Computed values

Pd2In (No. 12), neutral Va_Pd defect (next to 5 In and 7 Pd), 36-atom supercell / HSE06 hybrid DFT / electronic density of states near the Fermi level (within about 0.4 eV) 0.257 states/eV per atom
TaW3S5Se3 (No. 156) / vdW-DF-cx / electronic density of states near the Fermi level (within about 0.4 eV) 0.188 states/eV per atom
Pd4Au3In2 (No. 12), neutral Va_Pd defect (next to 6 Au, 3 In and 3 Pd), 36-atom supercell / DFT (PBEsol) / electronic density of states near the Fermi level (within about 0.4 eV) 0.353 states/eV per atom
FeRh3Al2 (No. 123) / DFT (PBEsol) / electronic density of states near the Fermi level (within about 0.4 eV) 0.517 states/eV per atom / spin polarisation near the Fermi level -54.01 % / largest local spin magnetic moment μ_spin 3.171 Bohr magnetons
LaPt2Ag3 (No. 191), Y_La defect, sublattice concentration 1/6 / r2SCAN meta-GGA / electronic density of states near the Fermi level (within about 0.4 eV) 0.334 states/eV per atom
HfRhP (P31m), neutral P vacancy (next to 3 Hf and 6 Rh), 27-atom cell / r2SCAN+SOC / electronic density of states near the Fermi level (within about 0.4 eV) 0.428 states/eV per atom
Sc2PdCu (No. 225), neutral Va_Pd defect, 32-atom supercell / HSE12 / electronic density of states near the Fermi level (within about 0.4 eV) 0.505 states/eV per atom
Ba2Au2SnAs (No. 187) / r2SCAN meta-GGA (remark: doubtful) / electronic density of states near the Fermi level (within about 0.4 eV) 0.425 states/eV per atom
La8As5S3 (R-3m), neutral La interstitial, 32-atom cell / r2SCAN meta-GGA / electronic density of states near the Fermi level (within about 0.4 eV) 0.403 states/eV per atom
LaFe (P63/mmc), neutral La vacancy, 32-atom cell / r2SCAN meta-GGA / electronic density of states near the Fermi level (within about 0.4 eV) 0.897 states/eV per atom / spin polarisation near the Fermi level -20.59 % / total spin magnetic moment of the cell 20.82 Bohr magnetons / largest local spin magnetic moment μ_spin 1.854 Bohr magnetons
MoSn2 (No. 140), Cd_Sn defect, sublattice concentration 1/16 / r2SCAN meta-GGA / electronic density of states near the Fermi level (within about 0.4 eV) 0.475 states/eV per atom
Pd5HgAs (No. 123), Cu_Pd defect (12-fold site), sublattice concentration 1/20 / v2-sregTM / electronic density of states near the Fermi level (within about 0.4 eV) 0.370 states/eV per atom
Ti3Ir2RhIn3 (No. 189) / DFT (PBEsol) (remark: doubtful: the average over energy may be far from the value at the Fermi level itself, and can even change the other way) / electronic density of states near the Fermi level (within about 0.4 eV) 0.649 states/eV per atom
Pt2Te3 (No. 167), Au_Pt defect, sublattice concentration 1/12 / r2SCAN meta-GGA / electronic density of states near the Fermi level (within about 0.4 eV) 0.455 states/eV per atom
VMnRuZn (No. 216), Hg_Zn defect, sublattice concentration 1/8 / BEEF-vdW (remark: doubtful) / electronic density of states near the Fermi level (within about 0.4 eV) 0.730 states/eV per atom / spin polarisation near the Fermi level -56.26 % / total spin magnetic moment of the cell 15.79 Bohr magnetons / largest local spin magnetic moment μ_spin 2.718 Bohr magnetons
NbVAl6 (No. 123), neutral Va_Al defect (next to 8 Al, 2 Nb and 2 V), 32-atom supercell / DFT (PBEsol) / electronic density of states near the Fermi level (within about 0.4 eV) 0.431 states/eV per atom